At the PBEsol level, Ag substituting for Pt in Y2Pt2Sn (P4/mbm) (1 in 12) shows a lattice constant a of 7.651 Å, a lattice constant c of 3.675 Å, a mean distance from the doped site to its 9 nearest neighbours of 2.976 Å and a change in volume per atom of 0.591 %.
According to TASK, Ge_Si^× (site 2 of 4) in SnSi2Ge3 (Pm) (24-atom cell) has a computed widest gap near the Fermi level of 0.691 eV and a computed gap between filled and empty levels of 0.691 eV.
At the HSE06 level, the (10-10) facet of Au5Sc (P-62m) (17.3 Å film) shows a work function of 4.54 eV.
At the HSE06 level, the (100) facet of ScSrAs (I4/mmm) (6.6 Å film) shows a computed band gap of 0.00 eV.
According to HSE06+D3, a freestanding sheet of ordered MoS0.5SeTe0.5 (Cm) (2 layers) has a computed band gap of 1.70 eV.
At the r2SCAN level, a (10-10) slab of SnTi2 (about 8 Å thick, with Si for the outermost Sn) shows a net moment of 0.50 μB/atom.
According to r2SCAN, a (001) slab of CeSbTe (about 9 Å thick) has a work function of 4.98 eV.
According to rev-vdW-DF2, Cu2BaSi (Pmmn) has a computed band gap of 0.00 eV.
According to PBEsol, Ba_i^× in OsBaTeO6 (P312) (27-atom cell, from the pure elements) has a defect formation energy of -1.93 eV.
According to r2SCAN, the (010) facet of W2TaZrC4 (P2_1/m) (4.7 Å film) has a mean distance to the nearest neighbour of 2.083 Å, a distance between the film's outermost nuclei of 3.341 Å and a shortest distance between two atoms of 1.971 Å.
According to HSE06, the (110) facet of RhRuCa2O6 (C2/m) (8.9 Å film) has a largest spin moment on one atom of 1.254 μB.
At the r2SCAN level, V_Al^× in AlTi3C (Cmcm) (30-atom cell, from the pure elements) shows a defect formation energy of 3.04 eV.